DFT results

[LDA+SOC] InSn2 (space group I4/mmm), (001) surface, 14.7 Å film: work function = 4.28 eV